First-principles data

1. PtSeTe in No. 156, neutral vacant Se site, 27-atom host supercell, chemical potentials taken from the elemental phases: r²SCAN formation energy 1.67 eV